{"formula": "Y7Ni2TeSe", "sg": "Imm2", "case": "+1% uniaxial strain along [001], other dimensions held", "xc": "r2SCAN", "energy relative to the unstrained cell [meV/atom]": 0.762, "uniaxial stress, positive in tension [GPa]": 0.890}
{"formula": "BaGe6", "sg": "No. 63", "xc": "HSE06", "density of states within about 0.4 eV of the Fermi level [states/eV per atom]": 0.222}
{"formula": "In2AgAu3Sn3", "sg": "No. 156", "case": "using the In2CuAu3Sn3 cell parameters", "xc": "vdW-DF3-opt2", "remark": "doubtful", "density of states within about 0.2 eV of the Fermi level [states/eV per atom]": 0.295}
{"formula": "WOBr4", "sg": "No. 79", "case": "-2.25% isotropic strain within the (001) plane", "xc": "r2SCAN+rVV10", "strain normal to the (001) plane [%]": 0.668}